DFT results

compound; system; theory; remark; result
amorphous HfO2 surface with an OH density of 6.7 nm⁻²; "reaction C6H15Si* + H2O → C6H16OSi + H* at a full inhibitor layer of butyl(dimethylamino)dimethylsilane (bound by SiMe2(nBu)(NMe2) + H* → SiC6H15* + C2H7N; 2.5 per nm²), slab cell with a surface area of 1.19 nm²"; HSE06-D3(BJ)//r2SCAN+rVV10; "r2SCAN+rVV10 missed its lab check on layers' densities and losses; one patch of a glass that a learned potential made"; reaction energy (from the separated reactants to the adsorbed products) -0.02 eV
hydroxylated h-La2O3(0001) with 10.0 OH nm⁻²; "bis(ethylcyclopentadienyl)ruthenium adsorbed on a full inhibitor layer of butanethiol (bound by BuSH + OH* → C4H9S* + H2O; 5.8 per nm²), 1.20 nm² supercell, gas pressure 10 Pa"; transition-state theory on r2SCAN+rVV10; "not checked against measurements; crowded by its periodic images; the slab has a lower form; the surface has many forms, and lower ones may exist; with estimated vibrations"; log10 of the equilibrium fractional coverage by the intact molecule, ignoring reactions (250 °C) -9.6